r²SCAN run on Li17Zn15N16 [I-43m, no. 217] finished: bulk modulus B_0 = 124 GPa
r²SCAN+rVV10 run on Ba6BiAl(BO3)6 [R-3, no. 148] finished: bulk modulus B_0 = 92 GPa
r²SCAN run on GdTi4C2O4 [P2/c, no. 13] finished: bulk modulus B_0 = 190 GPa
r²SCAN run on Hf12CdPbGe4C6 [P-6] finished: bulk modulus B_0 = 152 GPa
r²SCAN+rVV10 run on Mg12Zn3TcTe16 [I-43m, no. 217] finished: bulk modulus B_0 = 41 GPa
r²SCAN run on green phase Y211 finished: bulk modulus B_0 = 132 GPa
r²SCAN run on CaBe2Ge2-type PrNi2As2 finished: bulk modulus B_0 = 127 GPa
r²SCAN run on NiRhP6 [C2/m] finished: bulk modulus B_0 = 138 GPa
r²SCAN run on Y12Ga3O5 [Ia-3d, no. 230] finished: bulk modulus B_0 = 75 GPa
r²SCAN+U run on K2CoCr4O14·2H2O [P-1, no. 2] finished: bulk modulus B_0 = 27 GPa
r²SCAN run on Zr (zirconium) [Cmcm, no. 63] finished: bulk modulus B_0 = 96 GPa; vs expt.: Zr (hcp, P63/mmc): bulk modulus 94.9 GPa
r²SCAN run on LiSbO3 (lithium antimonate) [C2/m, no. 12] finished: bulk modulus B_0 = 90 GPa
r²SCAN run on Sm3Sc2Pt3 [P63/mcm, no. 193] finished: bulk modulus B_0 = 81 GPa
r²SCAN run on ThOTe (thorium oxytelluride) [P4/nmm, no. 129] finished: bulk modulus B_0 = 35 GPa
r²SCAN run on Hf3NiPdPtAlSnSb [Cm] finished: bulk modulus B_0 = 140 GPa
r²SCAN run on Cu2BeSiTe3Se [P1, no. 1] finished: bulk modulus B_0 = 63 GPa
r²SCAN+rVV10 run on Ba3Y2O5 [I4/mmm, no. 139] finished: bulk modulus B_0 = 46 GPa
GGA-PBEsol run on CaPuO4 [R-3m] finished: bulk modulus B_0 = 146 GPa
r²SCAN run on Ni2Te [P4/nmm, no. 129] finished: bulk modulus B_0 = 129 GPa
r²SCAN run on Hf3Pt3Sb4 [I-43d, no. 220] finished: bulk modulus B_0 = 142 GPa
r²SCAN run on Li2Pd2Zn [I4/mmm, no. 139] finished: bulk modulus B_0 = 44 GPa
r²SCAN+rVV10 run on Ru2GaAs [P21, no. 4] finished: bulk modulus B_0 = 187 GPa
r²SCAN run on corundum-type vanadium(III) oxide [R-3c, no. 167] finished: bulk modulus B_0 = 201 GPa; vs expt.: bulk modulus 168.3 GPa (α-Al2O3 type (trigonal), single crystal, 273 K, adiabatic, Hill average, ultrasonic pulse)
r²SCAN run on CuZn2AlS4 [Pmn21, no. 31] finished: bulk modulus B_0 = 82 GPa
r²SCAN run on Pt6Cu3H [Pmmn, no. 59] finished: bulk modulus B_0 = 220 GPa
r²SCAN run on NbVB3 [Cmcm] finished: bulk modulus B_0 = 292 GPa
r²SCAN run on Hf2OsCd [P4/nmm] finished: bulk modulus B_0 = 126 GPa
r²SCAN run on Fe3GaB [C2/m, no. 12] finished: bulk modulus B_0 = 164 GPa
r²SCAN+rVV10 run on Ba3La2Bi3 [P63/mcm, no. 193] finished: bulk modulus B_0 = 34 GPa
r²SCAN run on Cu2MgSiSe2S2 [C2, no. 5] finished: bulk modulus B_0 = 74 GPa
r²SCAN run on orthorhombic perovskite KHgF3 finished: bulk modulus B_0 = 53 GPa
r²SCAN run on Li3YN2 [P-3m1, no. 164] finished: bulk modulus B_0 = 115 GPa